Relaxed structures from a DFT study of Rh on Ga's site in Ga2O3 (C2/m)

They can include metastable forms and reference structures, such as a clean host or a free molecule. Learned potentials proposed many of the starting structures, and made any amorphous part.

A periodic cell (Ga67O102Rh, charge +2, net moment 2 μB), relaxed in HSE06:
170
Lattice="-3.3507 -4.5598 -11.2842 -1.3888 -12.1593 5.641 -10.8679 6.0797 -5.6454" pbc="T T T"
Ga -13.524 1.517 -15.268
O -13.064 -4.558 -13.486
O -13.066 -1.519 -13.492
O -13.058 1.523 -13.494
Ga -10.168 -0.013 -12.953
Ga -10.166 -3.043 -12.946
O -9.174 -1.524 -12.657
O -9.185 -4.566 -12.643
Ga -13.411 -6.074 -12.329
Ga -13.388 -3.039 -12.333
Ga -13.386 0.002 -12.337
O -11.502 0.005 -11.652
O -11.513 -6.082 -11.634
O -5.391 -4.569 -11.648
O -11.504 -3.044 -11.643
O -13.579 -7.6 -10.918
O -7.435 -6.092 -10.942
O -13.563 -4.564 -10.921
O -7.437 -3.048 -10.928
O -13.553 -1.519 -10.929
Ga -11.705 -7.597 -10.252
Ga -5.545 -6.084 -10.26
Ga -11.679 -10.642 -10.248
Ga -11.679 -4.554 -10.243
Ga -5.562 -3.057 -10.233
Ga -11.669 -1.522 -10.239
Ga -11.679 1.514 -10.237
O -9.785 -7.6 -9.877
O -3.645 -6.085 -9.906
O -9.758 -4.563 -9.878
O -9.759 -1.522 -9.91
O -9.754 1.523 -9.935
Ga -8.788 -9.114 -9.705
Ga -8.788 -6.086 -9.704
Ga -8.767 -3.035 -9.622
Ga -8.783 -0.001 -9.611
O -12.01 -12.154 -9.086
O -12.008 -9.112 -9.079
O -5.933 -7.604 -9.093
O -12.01 -6.086 -9.075
O -5.929 -4.586 -9.075
O -12.014 -3.043 -9.08
O -5.909 -1.538 -9.074
O -12.007 -0.001 -9.082
O -12.003 3.039 -9.086
O -8.315 -12.164 -7.85
O -8.392 -9.068 -7.84
O -8.394 -6.129 -7.838
O -8.317 -3.035 -7.84
O -8.313 0.012 -7.845
Ga -5.378 -7.601 -7.362
Ga -5.441 -13.677 -7.304
Ga -5.433 -10.639 -7.312
Ga -11.605 -9.162 -7.311
Ga -11.608 -6.037 -7.308
Ga -5.438 -4.564 -7.309
Ga -11.566 -3.026 -7.306
Ga -5.448 -1.527 -7.299
Ga -11.557 0.005 -7.305
Ga -11.555 3.043 -7.308
O -4.456 -12.155 -7.01
O -10.561 -10.638 -7.028
O -4.447 -9.12 -7.005
O -10.56 -7.599 -6.998
O -4.446 -6.08 -7.006
O -10.568 -4.56 -7.022
O -4.461 -3.048 -7.01
O -10.569 -1.516 -7.011
O -10.566 1.525 -7.02
O -10.567 4.565 -7.029
Ga -8.656 -13.707 -6.7
Ga -8.676 -10.719 -6.651
Rh -8.678 -7.599 -6.656
Ga -2.548 -3.04 -6.693
Ga -8.663 -1.493 -6.687
Ga -8.661 1.529 -6.683
Ga -8.683 -4.479 -6.645
O -6.822 -7.598 -6.083
O -6.783 -13.675 -6.003
O -6.796 -10.597 -6.019
O -12.903 -9.112 -6.01
O -12.908 -6.09 -6.009
O -6.799 -4.603 -6.015
O -6.786 -1.53 -5.996
O -6.78 1.525 -6.001
O -8.826 -12.155 -5.272
O -8.845 -9.099 -5.324
O -8.848 -6.099 -5.322
O -2.692 -4.559 -5.286
O -8.834 -3.043 -5.264
O -2.707 -1.525 -5.284
O -8.829 0.004 -5.277
O -8.822 3.048 -5.286
Ga -6.943 -12.191 -4.58
Ga -6.904 -9.164 -4.562
Ga -13.09 -7.598 -4.595
Ga -6.905 -6.041 -4.564
Ga -6.944 -3.014 -4.581
Ga -6.947 0.011 -4.586
Ga -6.933 3.041 -4.596
O -5.045 -15.209 -4.268
O -5.042 -12.158 -4.273
O -5.018 -9.12 -4.287
O -11.152 -7.596 -4.319
O -5.019 -6.09 -4.288
O -11.152 -4.554 -4.29
O -5.04 -3.051 -4.272
O -11.167 -1.509 -4.265
O -5.037 -0.002 -4.274
O -11.161 1.526 -4.264
Ga -4.061 -13.686 -3.98
Ga -4.034 -10.649 -3.982
Ga -10.198 -9.113 -3.961
Ga -4.017 -7.606 -3.986
Ga -10.204 -6.076 -3.959
Ga -4.032 -4.561 -3.994
Ga -10.185 -3.026 -3.963
Ga -4.054 -1.523 -3.993
Ga -10.17 0.006 -3.977
Ga -10.158 3.04 -3.987
O -7.272 -7.601 -3.485
O -7.303 -10.65 -3.441
O -7.301 -4.554 -3.44
O -7.289 -1.512 -3.429
O -7.281 1.528 -3.433
O -3.592 -13.683 -2.208
O -3.58 -10.648 -2.209
O -9.695 -9.108 -2.212
O -3.579 -7.608 -2.212
O -9.7 -6.076 -2.21
O -3.583 -4.57 -2.221
O -9.713 -3.036 -2.196
O -3.582 -1.526 -2.222
O -3.575 1.51 -2.218
Ga -6.834 -10.645 -1.657
Ga -6.83 -7.602 -1.681
Ga -6.833 -4.558 -1.661
Ga -6.828 -1.52 -1.659
O -5.849 -12.165 -1.382
O -5.841 -9.122 -1.405
O -5.843 -6.081 -1.392
O -11.967 -4.557 -1.38
O -5.841 -3.043 -1.359
Ga -3.941 -12.164 -1.052
Ga -3.926 -9.127 -1.054
Ga -3.922 -6.092 -1.067
Ga -3.915 -3.047 -1.082
Ga -3.92 -0.006 -1.068
Ga -10.05 -7.594 -1.039
Ga -10.063 -4.555 -1.042
O -2.036 -9.124 -0.364
O -8.159 -7.59 -0.372
O -2.036 -6.077 -0.365
O -8.165 -4.558 -0.354
O -2.035 -3.043 -0.371
O -4.089 -7.599 0.35
O -4.085 -4.558 0.338
O -4.091 -10.645 0.352
O -10.217 -6.075 0.36
Ga -2.211 -10.63 1.049
Ga -2.208 -7.594 1.045
Ga -2.192 -4.565 1.023
O -6.411 -9.119 1.362
O -6.407 -6.077 1.392
Ga -5.433 -10.645 1.65
Ga -5.419 -7.608 1.654
O -2.528 -12.156 2.2
O -2.545 -9.113 2.204
O -2.574 -6.063 2.206
Ga -2.086 -12.157 3.98

A periodic cell (Ga67O102Rh, charge +1, net moment 1 μB), relaxed in HSE06:
170
Lattice="-3.3507 -4.5598 -11.2842 -1.3888 -12.1593 5.641 -10.8679 6.0797 -5.6454" pbc="T T T"
Ga -13.524 1.518 -15.269
O -13.068 -4.558 -13.492
O -13.069 -1.519 -13.494
O -13.064 1.52 -13.494
Ga -10.173 -3.044 -12.951
Ga -10.174 -0.012 -12.952
O -9.188 -4.564 -12.655
O -9.181 -1.526 -12.662
Ga -13.408 -6.077 -12.335
Ga -13.4 -3.039 -12.335
Ga -13.399 0 -12.337
O -11.512 0.001 -11.653
O -11.516 -6.081 -11.646
O -5.391 -4.565 -11.649
O -11.512 -3.042 -11.65
O -13.573 -7.6 -10.924
O -7.442 -6.085 -10.928
O -13.566 -4.561 -10.926
O -7.439 -3.043 -10.929
O -13.562 -1.52 -10.929
Ga -11.691 -7.599 -10.252
Ga -11.68 -10.643 -10.247
Ga -5.552 -6.08 -10.249
Ga -11.679 -4.556 -10.247
Ga -5.557 -3.047 -10.238
Ga -11.676 -1.52 -10.242
Ga -11.681 1.515 -10.241
O -9.779 -7.601 -9.895
O -3.644 -6.082 -9.912
O -9.765 -4.562 -9.901
O -9.765 -1.52 -9.917
O -9.762 1.519 -9.926
Ga -8.786 -9.117 -9.648
Ga -8.786 -6.086 -9.649
Ga -8.777 -3.038 -9.63
Ga -8.779 -0.002 -9.623
O -12.018 -12.159 -9.086
O -12.016 -9.117 -9.084
O -5.912 -7.601 -9.09
O -12.016 -6.083 -9.083
O -5.908 -4.569 -9.079
O -12.019 -3.04 -9.084
O -5.9 -1.526 -9.082
O -12.017 0 -9.084
O -12.008 3.04 -9.088
O -8.317 -12.168 -7.857
O -8.319 -3.032 -7.853
O -8.32 0.007 -7.851
O -8.34 -9.115 -7.844
O -8.342 -6.086 -7.843
Ga -5.437 -13.679 -7.307
Ga -5.436 -10.64 -7.308
Ga -11.586 -9.154 -7.316
Ga -5.416 -7.6 -7.336
Ga -11.588 -6.046 -7.314
Ga -5.438 -4.56 -7.308
Ga -11.567 -3.029 -7.309
Ga -5.442 -1.522 -7.307
Ga -11.564 0.004 -7.308
Ga -11.565 3.042 -7.308
O -4.452 -12.158 -7.014
O -10.571 -10.646 -7.023
O -4.454 -9.117 -7.008
O -10.569 -7.6 -7.026
O -4.454 -6.082 -7.009
O -10.573 -4.553 -7.02
O -4.454 -3.042 -7.015
O -10.574 -1.515 -7.018
O -10.574 1.524 -7.021
O -10.574 4.562 -7.028
Ga -8.66 -13.695 -6.698
Ga -8.664 -10.683 -6.688
Ga -8.668 -4.516 -6.684
Ga -2.543 -3.04 -6.692
Ga -8.665 -1.505 -6.693
Ga -8.665 1.523 -6.688
Rh -8.685 -7.599 -6.628
O -6.779 -13.68 -6.008
O -6.781 -10.628 -6.007
O -12.902 -9.115 -6.014
O -6.8 -7.598 -6.027
O -12.903 -6.087 -6.012
O -6.783 -4.571 -6.006
O -6.782 -1.522 -6.006
O -6.78 1.522 -6.006
O -8.827 -12.157 -5.285
O -8.836 -9.12 -5.298
O -8.837 -6.076 -5.296
O -2.696 -4.558 -5.284
O -8.831 -3.042 -5.281
O -2.703 -1.522 -5.282
O -8.83 0.002 -5.282
O -8.828 3.043 -5.285
Ga -6.94 -12.173 -4.597
Ga -6.914 -9.148 -4.574
Ga -13.08 -7.599 -4.6
Ga -6.915 -6.055 -4.575
Ga -6.941 -3.028 -4.596
Ga -6.944 0.003 -4.595
Ga -6.939 3.038 -4.598
O -5.036 -15.204 -4.272
O -5.033 -12.159 -4.271
O -5.02 -9.12 -4.277
O -11.15 -7.598 -4.312
O -5.02 -6.084 -4.278
O -11.155 -4.556 -4.283
O -5.033 -3.045 -4.271
O -11.161 -1.516 -4.273
O -5.033 -0.002 -4.275
O -11.162 1.523 -4.271
Ga -4.05 -13.683 -3.982
Ga -4.034 -10.646 -3.982
Ga -10.191 -9.119 -3.967
Ga -4.025 -7.602 -3.981
Ga -10.193 -6.076 -3.966
Ga -4.034 -4.558 -3.985
Ga -10.174 -3.033 -3.979
Ga -4.047 -1.522 -3.986
Ga -10.172 0.003 -3.983
Ga -10.168 3.04 -3.986
O -7.276 -7.601 -3.462
O -7.295 -10.645 -3.44
O -7.293 -4.556 -3.439
O -7.286 -1.518 -3.438
O -7.284 1.521 -3.439
O -3.587 -13.681 -2.208
O -3.58 -10.644 -2.208
O -9.706 -9.113 -2.21
O -3.58 -7.603 -2.208
O -9.708 -6.08 -2.208
O -3.584 -4.564 -2.21
O -9.714 -3.039 -2.206
O -3.584 -1.524 -2.212
O -3.58 1.512 -2.213
Ga -6.83 -10.643 -1.66
Ga -6.828 -7.602 -1.673
Ga -6.829 -4.559 -1.661
Ga -6.827 -1.521 -1.665
O -5.842 -12.162 -1.379
O -5.839 -9.121 -1.391
O -5.841 -6.081 -1.386
O -11.967 -4.56 -1.38
O -5.841 -3.042 -1.368
Ga -3.933 -12.162 -1.051
Ga -3.926 -9.123 -1.051
Ga -3.926 -6.084 -1.054
Ga -3.924 -3.043 -1.059
Ga -3.925 -0.005 -1.056
Ga -10.055 -7.597 -1.041
Ga -10.059 -4.557 -1.047
O -2.037 -9.122 -0.365
O -8.164 -7.597 -0.37
O -2.038 -6.078 -0.365
O -8.167 -4.56 -0.362
O -2.039 -3.041 -0.367
O -4.089 -10.644 0.356
O -4.09 -7.601 0.354
O -10.218 -6.079 0.359
O -4.092 -4.56 0.355
Ga -2.206 -10.633 1.046
Ga -2.204 -7.597 1.045
Ga -2.201 -4.563 1.035
O -6.416 -9.123 1.363
O -6.414 -6.08 1.377
Ga -5.432 -10.644 1.654
Ga -5.428 -7.606 1.651
O -2.531 -12.159 2.199
O -2.543 -9.117 2.202
O -2.555 -6.074 2.204
Ga -2.088 -12.158 3.979

A periodic cell (Ga67O102Rh), relaxed in HSE06:
170
Lattice="-3.3507 -4.5598 -11.2842 -1.3888 -12.1593 5.641 -10.8679 6.0797 -5.6454" pbc="T T T"
Ga -13.521 1.518 -15.269
O -13.065 -4.56 -13.497
O -13.067 -1.521 -13.495
O -13.065 1.518 -13.494
Ga -10.177 -3.042 -12.952
Ga -10.179 -0.005 -12.952
O -9.189 -4.561 -12.66
O -9.189 -1.523 -12.661
Ga -13.405 -6.081 -12.339
Ga -13.407 -3.041 -12.338
Ga -13.407 -0.001 -12.336
O -11.519 -6.081 -11.655
O -11.518 -3.04 -11.654
O -11.519 -0.003 -11.653
O -5.39 -4.561 -11.649
O -13.57 -7.601 -10.931
O -7.445 -6.079 -10.92
O -13.57 -4.557 -10.933
O -7.441 -3.041 -10.924
O -13.569 -1.52 -10.929
Ga -11.684 -10.643 -10.246
Ga -11.685 -7.6 -10.24
Ga -5.556 -6.078 -10.24
Ga -11.682 -4.557 -10.249
Ga -5.551 -3.04 -10.24
Ga -11.682 -1.518 -10.245
Ga -11.682 1.52 -10.246
O -9.773 -7.6 -9.915
O -3.643 -6.081 -9.915
O -9.771 -4.561 -9.916
O -9.771 -1.52 -9.918
O -9.77 1.517 -9.918
Ga -8.787 -9.117 -9.614
Ga -8.787 -6.084 -9.615
Ga -8.784 -3.041 -9.628
Ga -8.781 -0.002 -9.627
O -12.025 -12.163 -9.086
O -12.039 -9.128 -9.095
O -5.897 -7.6 -9.086
O -12.039 -6.071 -9.096
O -5.891 -4.558 -9.082
O -12.026 -3.036 -9.087
O -5.89 -1.52 -9.082
O -12.024 0.002 -9.086
O -12.017 3.042 -9.087
O -8.323 -12.172 -7.852
O -8.324 -3.028 -7.854
O -8.326 0.005 -7.852
O -8.31 -9.156 -7.846
O -8.311 -6.044 -7.847
Ga -5.438 -10.641 -7.306
Ga -11.575 -9.13 -7.321
Ga -5.434 -7.6 -7.318
Ga -11.575 -6.068 -7.322
Ga -5.438 -4.559 -7.306
Ga -11.57 -3.034 -7.312
Ga -5.436 -1.52 -7.307
Ga -11.569 0.003 -7.31
Ga -11.57 3.04 -7.31
O -10.617 -7.599 -7.074
O -4.448 -12.161 -7.019
O -10.582 -10.645 -7.02
O -4.45 -9.12 -7.019
O -4.45 -6.08 -7.018
O -10.583 -4.553 -7.021
O -4.448 -3.039 -7.017
O -10.58 -1.516 -7.021
O -10.58 1.522 -7.02
O -10.579 4.559 -7.024
Ga -8.665 -13.688 -6.691
Ga -8.666 -10.66 -6.692
Ga -8.667 -4.539 -6.694
Ga -2.538 -3.041 -6.69
Ga -8.667 -1.512 -6.693
Ga -8.669 1.522 -6.692
Rh -8.657 -7.6 -6.604
O -6.776 -13.683 -6.008
O -6.769 -10.65 -6
O -12.909 -9.124 -6.012
O -6.743 -7.599 -5.984
O -12.909 -6.075 -6.011
O -6.769 -4.55 -6.001
O -6.777 -1.516 -6.009
O -6.779 1.521 -6.007
O -8.828 -12.164 -5.283
O -8.818 -9.154 -5.272
O -8.819 -6.045 -5.273
O -2.702 -4.56 -5.281
O -8.829 -3.035 -5.285
O -2.7 -1.519 -5.28
O -8.831 0.002 -5.285
O -8.832 3.038 -5.285
Ga -6.935 -12.163 -4.6
Ga -6.922 -9.131 -4.583
Ga -13.068 -7.6 -4.609
Ga -6.923 -6.068 -4.583
Ga -6.936 -3.036 -4.601
Ga -6.941 0 -4.6
Ga -6.943 3.038 -4.599
O -5.028 -15.2 -4.273
O -5.024 -12.161 -4.269
O -5.018 -9.121 -4.265
O -11.149 -7.6 -4.296
O -5.019 -6.078 -4.265
O -11.158 -4.558 -4.277
O -5.025 -3.037 -4.269
O -11.159 -1.52 -4.277
O -5.03 0.001 -4.272
O -11.161 1.52 -4.276
Ga -4.038 -13.682 -3.982
Ga -4.033 -10.644 -3.98
Ga -10.177 -9.122 -3.981
Ga -4.032 -7.599 -3.978
Ga -10.178 -6.078 -3.982
Ga -4.035 -4.555 -3.977
Ga -10.171 -3.038 -3.987
Ga -4.039 -1.517 -3.98
Ga -10.173 0.001 -3.986
Ga -10.173 3.039 -3.986
O -7.279 -10.645 -3.435
O -7.283 -7.6 -3.44
O -7.279 -4.554 -3.436
O -7.281 -1.519 -3.443
O -7.284 1.519 -3.442
O -3.584 -13.68 -2.206
O -3.583 -10.639 -2.204
O -9.716 -9.118 -2.21
O -3.583 -7.598 -2.203
O -9.716 -6.081 -2.211
O -3.584 -4.558 -2.202
O -9.714 -3.041 -2.212
O -3.584 -1.52 -2.204
O -3.585 1.515 -2.207
Ga -6.824 -10.641 -1.66
Ga -6.827 -7.6 -1.664
Ga -6.825 -4.558 -1.66
Ga -6.826 -1.52 -1.667
O -5.836 -12.16 -1.373
O -5.838 -9.119 -1.376
O -5.839 -6.08 -1.376
O -11.967 -4.562 -1.38
O -5.838 -3.038 -1.374
Ga -10.055 -4.56 -1.052
Ga -3.926 -12.16 -1.048
Ga -3.927 -9.119 -1.047
Ga -10.058 -7.599 -1.049
Ga -3.928 -6.078 -1.045
Ga -3.929 -3.039 -1.043
Ga -3.928 -0.003 -1.046
O -2.04 -9.117 -0.364
O -8.169 -7.601 -0.368
O -2.04 -6.078 -0.364
O -8.169 -4.561 -0.369
O -2.041 -3.039 -0.364
O -4.092 -10.638 0.361
O -4.092 -7.599 0.361
O -10.222 -6.085 0.353
O -4.095 -4.56 0.365
Ga -2.203 -10.639 1.042
Ga -2.203 -7.6 1.045
Ga -2.206 -4.562 1.044
O -6.421 -9.12 1.368
O -6.422 -6.08 1.37
Ga -5.432 -10.639 1.66
Ga -5.434 -7.6 1.658
O -2.536 -12.162 2.199
O -2.542 -9.121 2.202
O -2.542 -6.082 2.203
Ga -2.089 -12.16 3.977
Ga -2.085 -9.121 3.977
